Q: What does DFT (PBEsol) give for Ga2PSb [R-3m] (on the lattice of In2PSb)?
A: The mean nearest-neighbour distance is 2.778 Å and the mean distance between the gallium site and the 6 closest atoms is 2.899 Å.

Q: What does DFT (PBE) give for a 2D sheet of Pt$_{2}$SSe$_{3}$ (in-plane strain: +1.2%, biaxial)?
A: The mean nearest-neighbour distance is 2.480 Å, the out-of-plane distance between the outermost atoms is 2.644 Å, the minimum first-shell coordination distance d$_{min}$ of Pt is 2.425 Å and the d$_{max}$ from Pt to its first coordination shell is 2.554 Å.

Task: estimate the DFT (PBEsol) result for monoclinic Pt$_{2}$PdNiSi$_{4}$ [#6] (+1.5% biaxial strain in (001), no Poisson relaxation).
Answer: mean nearest-neighbour distance 2.389 Å, minimum first-shell coordination distance d$_{min}$ of Pd 2.424 Å and d$_{max}$ from Pd to its first coordination shell 2.890 Å

Task: estimate the DFT (r2SCAN) result for monoclinic Ta$_{5}$NbN$_{3}$ [#8] (+2% biaxial strain in (001), no Poisson relaxation).
Answer: mean nearest-neighbour distance 2.176 Å, minimum first-shell coordination distance d$_{min}$ of Ta 2.166 Å and d$_{max}$ from Ta to its first coordination shell 2.196 Å

Task: estimate the rev-vdW-DF2 result for tetragonal CoSbO$_{3}$ [#99] (+1.6% biaxial strain in (001), no Poisson relaxation).
Answer: mean nearest-neighbour distance 1.941 Å, minimum first-shell coordination distance d$_{min}$ of O 1.750 Å and d$_{max}$ from O to its first coordination shell 2.209 Å

Q: What does DFT (PBE) give for hexagonal Nb$_{4}$C$_{2}$PS [#187] (+2.4% biaxial strain in (0001), no Poisson relaxation)?
A: The mean nearest-neighbour distance is 2.345 Å, the minimum first-shell coordination distance d$_{min}$ of S is 2.680 Å and the d$_{max}$ from S to its first coordination shell is 2.680 Å.

Task: estimate the DFT (PBE) result for monoclinic Na$_{2}$CoRuO$_{4}$ [#12] (+2.4% biaxial strain in (100), no Poisson relaxation).
Answer: mean nearest-neighbour distance 2.151 Å, minimum first-shell coordination distance d$_{min}$ of Co 2.118 Å and d$_{max}$ from Co to its first coordination shell 2.184 Å

Task: estimate the DFT (r2SCAN) result for cubic Mg$_{2}$TlZn [#216] (fixed Mg$_{2}$TlAl cell).
Answer: mean nearest-neighbour distance 3.073 Å and mean distance between the zinc site and the 8 closest atoms 3.073 Å

Q: What does DFT (PBEsol) give for rhombohedral W$_{3}$Ru$_{8}$Al [#160] (fixed Nb$_{3}$Ru$_{8}$Al cell)?
A: The mean nearest-neighbour distance is 2.618 Å and the mean distance between the tungsten site and the 16 closest atoms is 2.981 Å.

Task: estimate the DFT (r2SCAN) result for monoclinic Ti$_{2}$Ni$_{2}$GeSi [#11] (+1% biaxial strain in (010), no Poisson relaxation).
Answer: mean nearest-neighbour distance 2.421 Å, minimum first-shell coordination distance d$_{min}$ of Ni 2.296 Å and d$_{max}$ from Ni to its first coordination shell 3.026 Å

Task: estimate the rev-vdW-DF2 result for monoclinic SnGe$_{3}$Te$_{4}$ [#6] (+3% biaxial strain in (001), no Poisson relaxation).
Answer: mean nearest-neighbour distance 2.816 Å, minimum first-shell coordination distance d$_{min}$ of Te 2.767 Å and d$_{max}$ from Te to its first coordination shell 3.470 Å

Q: What does DFT (PBE) give for AgAsS [Pnma] (on the lattice of CuAsS)?
A: The mean nearest-neighbour distance is 2.313 Å and the mean distance between the silver site and the 4 closest atoms is 2.546 Å.

Task: estimate the DFT (PBEsol) result for Pd2TeSe3 [P21] (+1% uniaxial strain along [001], other dimensions held).
Answer: mean nearest-neighbour distance 2.562 Å, minimum first-shell coordination distance d$_{min}$ of Se 2.522 Å and d$_{max}$ from Se to its first coordination shell 2.670 Å

Task: estimate the DFT (PBE) result for a 2D sheet of BiSbS$_{3}$.
Answer: mean nearest-neighbour distance 2.729 Å, out-of-plane distance between the outermost atoms 6.599 Å, cell parameter a 3.987 Å, b-axis lattice constant 6.914 Å and avg. 1NN shell distance (S site) 2.834 Å

Q: What does DFT (PBEsol) give for trigonal CoAgNi [#156] (uniaxial [0001] strain of -2.25%, laterally clamped) (remark: doubtful)?
A: The mean nearest-neighbour distance is 2.451 Å, the minimum first-shell coordination distance d$_{min}$ of Ag is 2.625 Å and the d$_{max}$ from Ag to its first coordination shell is 2.690 Å.

Task: estimate the DFT (r2SCAN) result for orthorhombic Sn$_{4}$S$_{2}$SeTe [#47] (fixed Pb$_{4}$S$_{2}$SeTe cell).
Answer: mean nearest-neighbour distance 3.055 Å and mean distance between the tin site and the 6 closest atoms 3.093 Å

Task: estimate the DFT (PBEsol) result for orthorhombic Mn$_{3}$AuZn$_{2}$ [#65] (uniaxial [001] strain of +1.6%, laterally clamped).
Answer: mean nearest-neighbour distance 2.675 Å, minimum first-shell coordination distance d$_{min}$ of Au 2.699 Å and d$_{max}$ from Au to its first coordination shell 2.737 Å

Q: What does DFT (PBE) give for rhombohedral Zn$_{2}$SnGeO$_{6}$ [#146] (+1.5% biaxial strain in (0001), no Poisson relaxation)?
A: The mean nearest-neighbour distance is 1.986 Å, the minimum first-shell coordination distance d$_{min}$ of Zn is 2.025 Å and the d$_{max}$ from Zn to its first coordination shell is 2.045 Å.

Q: What does DFT (PBEsol) give for BaLaBiCl8 [C2] (+2% uniaxial strain along [010], other dimensions held)?
A: The mean nearest-neighbour distance is 2.875 Å, the minimum first-shell coordination distance d$_{min}$ of La is 2.847 Å and the d$_{max}$ from La to its first coordination shell is 2.915 Å.

Q: What does DFT (PBEsol) give for rhombohedral Ni$_{3}$Al$_{4}$ [#166] ([0001]–[1$\bar{1}$00] shear strain: +6.75%)?
A: The mean nearest-neighbour distance is 2.377 Å, the minimum first-shell coordination distance d$_{min}$ of Ni is 2.366 Å and the d$_{max}$ from Ni to its first coordination shell is 2.740 Å.

Task: estimate the DFT (PBE) result for YNaCs2F6 [Fm-3m] (using the Cs2NaBiF6 cell parameters).
Answer: mean nearest-neighbour distance 2.449 Å and mean distance between the yttrium site and the 6 closest atoms 2.202 Å

Q: What does DFT (PBEsol) give for SnZr3O8 [Amm2] (on the lattice of CeZr3O8)?
A: The mean nearest-neighbour distance is 2.067 Å and the mean distance between the tin site and the 8 closest atoms is 2.261 Å.

Task: estimate the DFT (r2SCAN) result for ZrCo6Ge3Si3 [P-6m2] (+1.6% uniaxial strain along [1-100], other dimensions held).
Answer: mean nearest-neighbour distance 2.378 Å, minimum first-shell coordination distance d$_{min}$ of Zr 2.574 Å and d$_{max}$ from Zr to its first coordination shell 3.119 Å

Q: What does DFT (PBEsol) give for trigonal AlIn$_{2}$Ga$_{3}$As$_{6}$ [#157] ([11$\bar{2}$0]–[0001] shear strain: +3%)?
A: The mean nearest-neighbour distance is 2.475 Å, the minimum first-shell coordination distance d$_{min}$ of Ga is 2.458 Å and the d$_{max}$ from Ga to its first coordination shell is 2.499 Å.